When interstitial Si in the subsurface region of the Al-terminated γ-TiAl (110) surface (indices of the four-atom cell, 1.5 Si atoms/nm², most stable site up to 2.15 Å deep) is calculated with RPBE on rescaled rev-vdW-DF2 geometries (remark: the same calculation in rev-vdW-DF2 missed its lab check on pure metals; a whole plane shifted sideways, so it may depend on the slab's size; metastable, as a structure with a displaced host atom lies over 1 eV lower; reference state: metastable, as a structure with a displaced host atom lies lower), the energy relative to the Si adatom is 1.82 eV.